Pd7SnGe2 [Fmmm], Ag substituting for Pd (11-fold site), 1 in 21
functional: r2SCAN meta-GGA
lattice constant a: 5.696 Å
lattice constant b: 5.697 Å
lattice constant c: 20.11 Å
mean distance from the doped site to its 2 nearest neighbours: 2.599 Å
change in volume per atom: 0.705 %

BeSTe$_{2}$Zn$_{2}$(10-10) surface [P6$_{3}$mc], film thickness 3.5 Å
functional: HSE06 hybrid DFT
ionization potential: 5.73 eV

O$_{3}$PdSe [C2/m]
functional: rVV10
remark: doubtful: differences from other cells or methods may come from unequal k-meshes, smearings or other settings
hole mass (harmonic mean over directions): 2.740 m_e

Se$_{4}$V$_{3}$(0001) surface [P6$_{3}$/m], film thickness 8.3 Å
functional: DFT-LDA
density of states within about 0.2 eV of the Fermi level: 1.095 states/eV per atom

BiLaO$_{2}$Te [Fmm2]
functional: MACE-MPA-0 (machine-learned potential)
bulk modulus: 75 GPa

Ca$_{2}$GePd$_{2}$Sn$_{3}$ [Cm]
functional: PET-MAD-S 1.6 (machine-learned potential)
volume: 22.1 Å³ per atom

PdPtSe$_{2}$Te$_{2}$ [Pc]
functional: DFT (PBEsol)
remark: without LO-TO splitting
top optical phonon: 187 cm⁻¹

YAu2Al2 [I4/mmm], neutral O interstitial, 25-atom cell
functional: r2SCAN meta-GGA
largest shift of a host atom: 0.609 Å

Ag$_{2}$Ca$_{3}$Zn$_{7}$ [C2/m], neutral calcium-site vacancy (V$_{\mathrm{Ca}}$) (20-fold site), supercell size: 36 atoms
functional: HSE06 hybrid DFT
density of states within about 0.4 eV of the Fermi level: 0.379 states/eV per atom

Li2KAsBr6 (11-20) [#148], slab thickness = 13.4 Å
functional: DFT-LDA
electron affinity: 4.26 eV

LaZnHfAs3 [P21/m], neutral La vacancy, 24-atom cell
functional: OFR2
density of states within about 0.4 eV of the Fermi level: 0.322 states/eV per atom

Fe$_{5}$Si(11-20) surface [P-3m1], film thickness 5.9 Å
functional: PBEsol+DMFT
largest lasting moment of a d shell in the paramagnet: 2.238 μB
largest instantaneous moment of a d shell: 2.579 μB